At the DFT-r2SCAN level, KLaCdO3 (R3m) shows a hole mass in the heaviest direction of 25.02 mₑ, a holes' distance to the next band at their edge of 0.00 eV, an electrons' least distance to the next band, among the states near their edge of 3.24 eV and a holes' least distance to the next band, among the states near their edge of 0.00 eV.